{"formula": "LuAuSn intermetallic", "sg": "F-43m", "case": "under 3 GPa pressure", "xc": "PBE", "remark": "without LO-TO splitting", "maximum zone-center phonon frequency (no LO-TO splitting) [cm-1]": 144}